DFT results

wurtzite AlN, nearest-neighbor S$_\text{N}$–Hf$_\text{Al}$ pair, in its lowest form at each charge by HSE06 (remark: not checked against measurements) -> P$_{min}$ (q = 0), lowest principal value of the elastic dipole tensor P$_{ij}$ (P > 0 for expansion) 26.1 eV, median of the three elastic dipole tensor eigenvalues for the defect with charge 0 (positive when the crystal tends to expand) 28.9 eV, largest principal value of the elastic dipole tensor in charge state 0 (positive for lattice expansion) 28.9 eV
transition state of the gas-phase abstraction Cu(acac)2 + O → Cu(CH3C(O)CHC(CH2)O)(acac) + OH, doublet path; acac: acetylacetonate by ωB97X-D3(BJ) -> imaginary frequency ν‡ (absolute value) 1836 1/cm, additional inter-reactant Cu–O bond distance 1.80 Å, Mayer bond order of the additional Cu–O bond between the two reactants 0.93, Hirshfeld fragment charge (first reactant) 0.30 e, fragment spin population of reactant 1 0.32
pyridine adsorbed on clean InAs(110), coverage 0.64 per nm², intact by r²SCAN+rVV10 (remark: this method missed its lab check) -> ΔE$_{ads}$ (negative means binding) -1.25 eV
orthorhombic TiSi$_{2}$ (Fddd, #70), one extra Ga atom, having taken the site of one Si, which it pushed off by r²SCAN -> local magnetic moment on Ga 0 Bohr magnetons, defect relaxation volume 21.4 Å3, minimum Ga-Si distance 2.46 Å, minimum Ga-Ti distance 2.51 Å
reaction Co(acac)2* → Co(acac)* + acac* on Co/Si-terminated CoSi2(110), acac: acetylacetonate by optB88-vdW//rev-vdW-DF2 (remark: the same calculation in rev-vdW-DF2 missed its lab check) -> activation energy (E$_{a}$) relative to the adsorbed reactant state 0.90 eV, E$_{a}$,app (from the gas-phase reactant) -2.23 eV
amorphous Ga-Zn mixed oxide with a molar Ga-to-Zn ratio of 1:1, Ga atom (bonded to 5 O; 3.34 Å from the defect) at an O vacancy holding one H (charge +1; as H on metal; the missing O was bonded to 2 Ga and 1 Zn; nearest metals Ga at 1.6 Å, Ga at 2.0 Å, Zn at 2.5 Å, Zn at 3.1 Å and Zn at 3.3 Å) by LAK on r²SCAN geometries (remark: such values missed their lab check; a learned potential made the glass) -> ⁷¹Ga quadrupolar coupling constant C_Q -22.5 MHz
Si_C defect near the SiO$_{2}$/4H-SiC(11$\bar{2}$0) interface after nitridation of the SiO$_{2}$, 3.8 Å into the 4H-SiC from interface 2, at a site bonded to 4 Si by HSE06 (remark: one site in one model; one charge is only metastable; this method missed its lab check; includes rebonding) -> optical transition level for charge +2 → +1 above E$_{V}$ of 4H-SiC 1.25 eV, relaxation energy after the vertical transition from charge +2 to +1 1.29 eV, ΔQ between the relaxed geometries of charge states +2 and +1 4.0 amu^½ Å
perovskite BaTiO$_{3}$/CaTiO$_{3}$ (110) superlattice, 1 and 1 cation planes in turn, stress-free, space group Amm2, pseudocubic axes a ≤ b by LDA (remark: the same calculation in r2SCAN+rVV10 missed its lab check; functionals give different forms of the perovskite cell; the cell is polar, so this may be a frozen ferroelectric's response) -> frequency of the soft mode polarized along a 225 1/cm, ω$_{soft}$ (E ∥ b) 197 1/cm, wavenumber of the soft transverse optical phonon polarised along c 112 1/cm, fraction of the a-axis ionic permittivity due to the soft mode 0.81, ratio of the soft-mode dielectric strength to the ionic permittivity along b 0.50, proportion of the ionic dielectric response along c arising from the soft phonon 0.17